crystal, symmetry, system, functional, remark, result, measured
LiBSe2, I-42d, -, DD-r²SCANH, -, theoretical lowest direct bandgap 3.296 eV; median energy of optical transitions 7.330 eV, -
tetragonal Mn₂VGe, P4/mmm, "(100) biaxial strain, ε = -2.4%", PBEsol, -, "D(E) averaged from about 0.2 eV below to about 0.2 eV above E_F 0.756 states/eV per atom; avg. Fermi velocity v_F 2.387 10⁵ m/s; spin polarization near E_F -64.09 %; maximum local spin moment 0.659 Bohr magnetons; elastic strain energy 19.00 meV/atom; average in-plane normal stress (+ tensile, − compressive) -11.12 GPa", -
orthorhombic NiTi₃Ge₂Si₂, Pmm2, -, PBEsol, -, average volume per atom 14.5 Å^3/atom, -
SiF4, C2/c, on the lattice of GeF4, r²SCAN, -, CBM effective mass 0.63 mₑ, -
Hg3Cd2S5, R3m, -, HSE06, -, theoretical band gap 0.85 eV, -
tetragonal Hf₂TiLiO₆, I4/m, -, r²SCAN, -, density 8.447 g/cm3; mean nearest-neighbour distance 1.926 Å; unit cell dimension a 5.243 Å; c lattice constant 7.263 Å; average Hf-site bond length (4 nearest neighbors) 2.161 Å, -
orthorhombic NbK₃O₂SeS, Cmc2₁, -, PBEsol, -, CBM effective mass 1.10 mₑ, -
triclinic C₅H₆N₂O₅, P1̄, "+2.4% biaxial strain in (001), no Poisson relaxation", r²SCAN+D3(BJ), -, "reciprocal of the direction-averaged inverse hole effective mass 2.318 mₑ; elastic strain energy 1.489 meV/atom; average in-plane normal stress (+ tensile, − compressive) 1.042 GPa", -
monoclinic AgCuC₈N₆, Cm, -, r²SCAN+rVV10, doubtful: it includes the strain energy of another functional's geometry, ΔH_f 0.41 eV atom⁻¹, -
HfTi2Ni4Sb4, Ama2, on the lattice of HfTi2Pt4Sb4, HSE06, -, theoretical lowest direct bandgap 0.794 eV, -
hexagonal TiLa₃Sb₅, P6₃/mcm, under uniaxial strain of -3% in the [112̄0] direction, HSE06, -, theoretical band gap 0.00 eV, -
cubic Ni₄HfMg, F4̄3m, "-3.6% biaxial strain in (001), no Poisson relaxation", PET-MAD-S 1.6 (machine-learned potential), -, "elastic strain energy 41.81 meV/atom; average in-plane normal stress (+ tensile, − compressive) -15.88 GPa", -
4Hb-TaSe₂, P6₃/mmc, "(101̄0) biaxial strain, ε = +1.2%", r²SCAN+D3(BJ), -, theoretical band gap 0.00 eV, "unstrained TaSe2 (phase not stated): band gap 0 eV (a metal, no gap)"
triclinic C₄H₆Cl₁₀Ge₄, P1̄, under uniaxial strain of -1% in the [010] direction, MACE-MPA-0+D3(BJ) (machine-learned potential), -, elastic strain energy 0.017 meV/atom; longitudinal stress in uniaxial tension (+) or compression (−) -0.044 GPa, -
orthorhombic TaY₃O₇, Cmcm, -, HSE06, -, theoretical band gap 5.07 eV, -
cubic C₄H₁₂Br₄FeAs, F4̄3m, external pressure of 1 GPa, evGW0@r²SCAN, -, theoretical band gap 5.59 eV, -